zinc blende Al0.75Sc0.25N doped with 2.08% Y on the cation sites (σ = 0, single SQS configuration, Al35Sc12YN48) was studied in PBEsol (remark: the same calculation in HSE06 missed its lab check), where its calculated band gap Eg (counting any defect levels) equals 2.75 eV.
C on O's site next to P on Si's site in α-quartz SiO2 (P3221) (charge +1, spin 1, about C1 symmetry, nucleus: Si with 3 O at 1.60 to 1.61 Å and 1 C at 1.82 Å, 1.82 Å from the atom with the most spin) was studied in r²SCAN on HSE06 geometries, where its ∫(ρ↑ − ρ↓) dV over the atom's Voronoi cell equals 0.009 electrons.